Computed values

Crystal & Case & Method & Remark & Result \\
\hline
the bcc Ta(110) / MnP-type NiSi(010) junction & listed from the bottom up, matched at 11:3 surface cells, strained by up to 0.8%, each crystal's close-packed rows turned from the last one's by 7° & r2SCAN & an idealized interface; a lower structure may exist & Bader charge per area on the lower Ta (positive = electron loss) 5.4 e/nm²; Q$_{Bader}$/A of the upper NiSi -5.4 e/nm² \\
bcc/hcp Ta(110)/Ru(0001) heterointerface & minimum-energy structure of 3 small models, bottom layer first, surface-cell ratio 9:11, strain ≤ 0.1%, close-packed rows misoriented by 5°, random exchange of about 50 at.% between the two interface planes & r2SCAN & the mixing is imposed, and needn't be stable & Bader charge per area on the lower Ta (positive = electron loss) 14.3 e/nm²; net Bader charge per unit area of the upper Ru -14.3 e/nm² \\